DFT results

adjacent in-plane (O_Te)2 pair in free-standing monolayer 2H-MoTe2; rev-vdW-DF2 (remark: not checked against measurements); binding energy (positive if they attract) (between neutral defects) -0.13 eV
B-site antimony with a neighboring hydrogen adatom in a substrate-free single layer of h-BN; r2SCAN+rVV10 (remark: depends on the cell's size; not checked against measurements); binding energy (positive if they attract) (between neutral defects) 1.84 eV